Q: What does PET-MAD-S 1.6 (machine-learned potential) give for wolfram (+1.5% [110] uniaxial strain)?
A: The strain energy is 3.296 meV atom⁻¹ and the stress along the uniaxial loading direction (positive for tension) is 4.524 GPa.

Task: estimate the DFT-LDA result for ordered Si0.5Sn0.5 (P63mc, hexagonal) (biaxial ε∥ = -1%, (0001) plane).
Answer: strain energy 2.535 meV atom⁻¹ and direction-averaged in-plane stress σip (positive for tension) -1.533 GPa

Q: What does r2SCAN meta-GGA give for Rb2HfCl2I4 (C2/m, monoclinic) (+0.5% [100] uniaxial strain)?
A: The strain energy is 0.064 meV atom⁻¹ and the stress along the uniaxial loading direction (positive for tension) is 0.105 GPa.

Task: estimate the r2SCAN meta-GGA result for In2Ti2O7 (C2/m, monoclinic) (biaxial ε∥ = -3%, (001) plane).
Answer: strain energy 17.39 meV atom⁻¹ and direction-averaged in-plane stress σip (positive for tension) -6.938 GPa

Q: What does SevenNet-l3i5 (machine-learned potential) give for orthorhombic chromium monoboride (sheared by +1.2% between the [100] and [010] axes)?
A: The strain energy is 0.554 meV atom⁻¹ and the stress in shear is 1.798 GPa.

Q: What does r2SCAN+rVV10 give for Ga3AlP2Sb2 (Cmm2) (+4.5% uniaxial strain along [001])?
A: The strain energy is 12.51 meV atom⁻¹ and the stress along the uniaxial loading direction (positive for tension) is 3.830 GPa.

Task: estimate the DFT (PBEsol) result for MgZnSe2 (P3m1) (-3% uniaxial strain along [0001]).
Answer: strain energy 5.215 meV atom⁻¹ and stress along the uniaxial loading direction (positive for tension) -2.108 GPa

Task: estimate the MACE-MPA-0 (machine-learned potential) result for MgZn4SeTe4 (Imm2) (+2.4% uniaxial strain along [001]).
Answer: strain energy 1.698 meV atom⁻¹ and stress along the uniaxial loading direction (positive for tension) 0.798 GPa

Task: estimate the DFT-LDA result for strontium thioaluminate (I422, tetragonal) (biaxial ε∥ = +0.8%, (110) plane).
Answer: strain energy 0.847 meV atom⁻¹ and direction-averaged in-plane stress σip (positive for tension) 0.829 GPa

Task: estimate the DFT (PBEsol) result for ZnGa2STe2Se (P1) (+1.6% biaxial strain in the (100) plane, other dimensions held).
Answer: strain energy 3.802 meV atom⁻¹ and direction-averaged in-plane stress σip (positive for tension) 1.415 GPa

Task: estimate the rVV10 result for Zr2PbGeS6Se2 (Cm) (+1% biaxial strain in the (100) plane).
Answer: strain energy 1.057 meV atom⁻¹ and direction-averaged in-plane stress σip (positive for tension) 0.698 GPa

Task: estimate the Stillinger-Weber (force field) result for ordered Hg0.4Zn0.6S0.4Te0.6 (R3m, rhombohedral) (biaxial ε∥ = +0.5%, (10-10) plane).
Answer: strain energy 0.392 meV atom⁻¹ and direction-averaged in-plane stress σip (positive for tension) 0.469 GPa